the Y2RhGa3 (10-10) surface [P63/mmc, No. 194] (film thickness 9.4 Å) was studied in vdW-DF2, where its density of states within about 0.2 eV of the Fermi level equals 0.583 states/eV per atom. Substitutional Bi on the Ag site (BiAg) in Ag3NO3Se [R3c, No. 161] (substitution level 1/12) was studied in HSEsol, where its theoretical widest gap near the Fermi level equals 1.167 eV and its theoretical gap between filled and empty levels equals 0.777 eV. LaIrAl3 [I4mm, No. 107] was studied in vdW-DF-C09 (remark: doubtful: it includes the strain energy of another functional's geometry), where its energy of formation equals -0.65 eV per atom. Within vdW-DF-cx, a neutral Y vacancy in SrYCuS3 [Cmcm] (36-atom cell, from the pure elements) (remark: doubtful: it includes the strain energy of another functional's geometry) is found to have a defect formation energy of 8.34 eV. Within PBEsol+DMFT, substitutional Ga on the Co site (GaCo) (site 1 of 2) in Ta2Ru3Co3 [Pmm2, No. 25] (substitution level 1/12) is found to have a largest lasting moment of a d shell in the paramagnet of 0.317 μB and a largest instantaneous moment of a d shell of 1.522 μB. Within r2SCAN+D3(BJ)-ATM, substitutional Ru on the Ta site (RuTa) in ZrTaN3 [Pnma, No. 62] (substitution level 1/8) is found to have a net spin moment of the cell of 0.956 μB and a largest spin moment on one atom of 0.429 μB. Within PET-MAD-S 1.6 (machine-learned potential), the neutral Nb vacancy (VNb) in Nb2Pd9Bi [P4/mmm, No. 123] (pure-element reservoirs, 24-atom supercell) is found to have a defect formation energy of 1.01 eV. Within r²SCAN, HfPdCuSi2 [I-4m2, No. 119] is found to have a density of states within about 0.2 eV of the Fermi level of 0.252 states/eV per atom. Within r²SCAN, Mn10FeNiCo8 [I4/mmm, No. 139] (remark: doubtful) is found to have a theoretical band gap of 0.00 eV. The neutral O vacancy (VO) (site 2 of 3) in Sr3La4O9 [R3, No. 146] (pure-element reservoirs, 32-atom supercell) was studied in PBEsol, where its defect formation energy equals 5.82 eV. Within LDA, the In5N4P (11-20) surface [R3m, No. 160] (film thickness 7.2 Å) is found to have an electron affinity of 4.78 eV. Substitutional Sc on the Au site (ScAu) in fluorite-type AuAl2 (substitution level 1/16) was studied in r²SCAN (remark: doubtful), where its density of states within about 0.4 eV of the Fermi level equals 0.287 states/eV per atom. Within r²SCAN, a neutral Au-on-Al antisite in Hf3Au2CuAl3 [P31m] (27-atom cell, from the pure elements) is found to have a defect formation energy of -0.13 eV. Sn substituting for Zr in Zr2ZnN [R-3m] (1 in 14) was studied in r²SCAN, where its density of states within about 0.4 eV of the Fermi level equals 0.442 states/eV per atom. Within r²SCAN, Ti2BN [Cmcm, No. 63] is found to have a theoretical band gap of 0.00 eV. Within PBEsol, substitutional Cd on the In site (CdIn) in InGaAl2O6 [R-3, No. 148] (substitution level 1/4) is found to have a net spin moment of the cell of 1 μB and a largest spin moment on one atom of 0.108 μB.